rev-vdW-DF2//r²SCAN+rVV10 gives the ligand transfer F* + Si(CH3)4 → CH3* + SiF(CH3)3, which hands CH3 to a top Pb atom (originally bonded to 7 F) on β-PbF₂ (111) facet (surface area of 1.35 nm² per cell) (remark: r2SCAN+rVV10 missed its lab check on barriers; a lower path may exist; a surface atom is also pulled from its site) an activation barrier (from the adsorbed state) of 1.88 eV, a transition-state energy (relative to the separated reactants) of 1.62 eV and an overall barrier (largest rise from any state to a later one, desorption included) of 1.88 eV.